First-principles data

Compound, Symmetry, Case, Method, Surface energy γ [J/m2]
Al2PAs, R-3m, "(11-20) surface, 5.4 Å film", r²SCAN, 0.9
α-NaAlH4, -, "(101) surface, 13.5 Å film", r2SCAN+D3(BJ)-ATM, 0.3
monoclinic Rb2CdSbH, P21/m, "(010) surface, 4.7 Å film", r²SCAN, 0.3
rhombohedral CoPt2Ni4, R3m, "(11-20) surface, 5.2 Å film", EAM (force field), 2.3